DFT results

| Formula | System | Functional | Remark | Quadrupole coupling C_Q of ⁷¹Ga [MHz] |
|---|---|---|---|---|
| amorphous GaZnO_x (Ga/Zn = 2/1) | Ga atom (bonded to 4 O; 3.66 Å from the defect) at an O vacancy (charge 0; the missing O was bonded to 2 Ga and 2 Zn; nearest metals Zn at 2.1 Å, Ga at 2.2 Å, Ga at 2.2 Å, Zn at 2.3 Å and Ga at 3.5 Å) | LAK on r2SCAN geometries | such values missed their lab check; a learned potential made the glass | -14.6 |
| amorphous Ga-Zn oxide (Ga:Zn = 5:1) | Ga atom (bonded to 4 O at 1.83 to 1.98 Å), defect-free, quenched sample 8 | HSE06 on r2SCAN geometries | such values missed their lab check; a learned potential made the glass | -26.9 |
| amorphous InGaO_x (In/Ga = 1/5) | Ga atom (bonded to 4 O at 1.81 to 1.87 Å) (the higher in coupling of 2 such), sample 6, generated by quenching, no defect introduced | HSE06 on r2SCAN geometries | such values missed their lab check; a learned potential made the glass | -15.2 |
| amorphous InGaO_x (In/Ga = 1/2) | Ga atom (bonded to 5 O; 2.34 Å from the defect) at interstitial H (charge +1; as a hydroxyl; nearest metals Ga at 2.3 Å, Ga at 2.4 Å, In at 2.5 Å, Ga at 3.0 Å and In at 3.0 Å) | LAK on r2SCAN geometries | such values missed their lab check; a learned potential made the glass | 15.7 |